{"compound": "(0001) Fr2RbSb surface", "space_group": "#194", "system": "film 18.0 angstroms in thickness", "method": "HISS", "remark": "doubtful: this k-mesh is coarse for a metal", "CBM depth below vacuum [eV]": 1.53}
{"compound": "Y2PdGa", "space_group": "#225", "method": "MACE-MPA-0 (machine-learned potential)", "Hill shear modulus [GPa]": 29.80, "E_Hill [GPa]": 78.95, "elastic constant C11 [GPa]": 106.5, "elastic constant C12 [GPa]": 59.24, "elastic constant C44 [GPa]": 34.80, "Poisson's ratio (Voigt–Reuss–Hill average)": 0.325}
{"compound": "Y2Ni3Cu", "space_group": "#194", "system": "V_Ni^{0} center, 36-atom supercell, referenced to the pure elements", "method": "r2SCAN+rVV10", "remark": "doubtful: it includes the strain energy of another functional's geometry", "E_form [eV]": 2.14}
{"compound": "KRbSe2O8F2", "space_group": "#1", "method": "PBEsol", "remark": "doubtful", "electron band mass [m₀]": 2.69}
{"compound": "(100) RbAuSeS2 surface", "space_group": "#15", "system": "film 12.1 angstroms in thickness", "method": "PBEsol", "ionization potential [eV]": 4.80}
{"compound": "CoNi5", "space_group": "Cmmm", "method": "r²SCAN", "cell volume per atom [Å³ per atom]": 10.6}
{"compound": "Zn3CuO4", "space_group": "#221", "method": "PBEsol", "cell volume per atom [Å³ per atom]": 9.6}
{"compound": "Ag2TeS2Se", "space_group": "#9", "system": "S_Se^{0} center, 48-atom supercell, referenced to the pure elements", "method": "SevenNet-0 (machine-learned potential)", "E_form [eV]": 0.09}